r2SCAN (VASP) predicts that As on Al's site at the coherent twin boundary on (111) in Al (Fm-3m) (remark: not checked against measurements) has a segregation energy (on the site nearest the fault plane, negative if bound) of -0.083 eV.
rev-vdW-DF2 predicts that one Sn atom filling a single Si vacancy in the uppermost plane of the Co/Si-terminated CoSi (100) facet (remark: this method missed its lab check on pure metals) has a segregation energy (from the like site 4.4 Å deep, negative if this site is favored) of -2.18 eV.